Simulation summary

r2SCAN+rVV10 with HSE06 band edges predicts that platinum incorporated on the gallium sublattice in GaAlSb2 in P-4m2, #115 (an ordered alloy, in the growth that favours it most, with chemical potentials relative to the elements of -1.91 eV for Pt and -0.41 eV for Ga) (remark: the defect may not keep this charge in a larger cell; not checked against measurements) has a formation energy with Fermi level at valence band top (charge -3) of 6.11 eV.

r2SCAN+rVV10 with HSE06 band edges predicts that beryllium incorporated on the magnesium sublattice in MgZnSe2 in P-4m2, #115 (an ordered alloy, in the growth that favours it most, with chemical potentials relative to the elements of -1.81 eV for Be and -2.88 eV for Mg) (remark: not checked against measurements) has a formation energy with Fermi level at valence band top (charge +2) of 0.49 eV, a formation energy with Fermi level at valence band top (charge 0) of 0.17 eV and a formation energy with Fermi level in mid gap of 0.17 eV.